Computed values

compound, symmetry, functional, remark, result, observed
Pb₃SI₃Br, "P2₁/m, #11", GGA-PBE, -, formation energy -0.7 eV per atom, -
Cd₃CuKS₄, "R3m, #160", HSEsol, -, formation energy -0.8 eV per atom, -
V5Ga4, P63/mcm, GGA-PBE, -, net magnetic moment 0.0 μB per atom, -
KTl4O2I, P21/m, r2SCAN+rVV10, -, formation energy -0.9 eV per atom, -
AuLi₃Na₂S₃, "Cccm, #66", r2SCAN meta-GGA, -, electronic permittivity by r2SCAN 4.24, -
LN, "Cmme, #67", r2SCAN meta-GGA, -, calculated band gap 3.9 eV, "LiNbO3 (R3c): optical gap 3.72 eV (single crystal, nominally pure, congruent composition (Li-deficient), optical transmission edge)"
TiFeN₂, "I4₁/amd, #141", r2SCAN meta-GGA, -, density 5.78 g/cm³; energy above competing phases 63 meV/atom; cohesive energy 5.72 eV/atom; states at Fermi level 0.31 per eV per atom, -
TmTlTe₂, "P6₃/mmc, #194", r2SCAN+rVV10, 4f levels left out, calculated band gap 0.7 eV, -
Ni₄K₂P₃, "Amm2, #38", r2SCAN+rVV10, -, formation energy -0.4 eV per atom, -
GaFeRbAs₂, "I-4m2, #119", r2SCAN meta-GGA, -, formation energy -0.4 eV per atom, -
SnLaSbP, "P4/nmm, #129", GGA-PBE, -, volume 30 Å³ per atom, -
Li₂MnSO₄F₂, "P-1, #2", r2SCAN meta-GGA, -, net magnetic moment 0.0 μB per atom, -
Al₃Co₂(11-20) surface, "P-3m1, #164", r2SCAN meta-GGA, -, surface energy 1.9 J/m², -
FeNaO₃, "Fd-3m, #227", r2SCAN+U, -, formation energy -1.2 eV per atom, -
thallium(I) tetrachlorogallate, "I4₁/a, #88", GGA-PBE, -, calculated band gap 3.9 eV, -
LiV2F6, P42/mnm, r2SCAN meta-GGA, -, formation energy -3.2 eV per atom, -